Simulation summary

According to r²SCAN, Al₄Ca₃Si₂ in C2/m, #12 has a 3p-projected electron count per Al site in the occupied bands of 2.7, an occupied Al 3p band center relative to the Fermi level of -2.67 eV, a 3p-projected electron count per Si site in the occupied bands of 3.5 and an occupied Si 3p band center relative to the Fermi level of -2.91 eV. At the r2SCAN shifted to the HSE06 gap level, ordered GaAs₀.₂₅P₀.₇₅ in P4̄3m, #215 shows an optical absorption coefficient for vertical transitions at a wavelength of 589 nm of 0.10 per μm and a theoretical maximum power conversion efficiency of a 0.5 μm thick solar cell from direct absorption of 11.7 %.